formula & case & method & remark & frozen-atom removal energy (to take neutral HfF2 far away with every atom frozen) [eV] \\
\hline
reconstructed bare monoclinic HfO2(001) with O then replaced by 2 F at 2.8 per nm² & recoil ejection of HfF2 from the surface, kick along the outward normal to the group HfF2 as a whole with ligands that it shared with its neighbours, which has 4 Hf-O and 2 F-Hf bonds to the surface and whose Hf lies 1.21 Å below the highest atom, 1.06 nm² cell at 0 K & HSE06 on r2SCAN geometries & not checked against measurements & 17.47 \\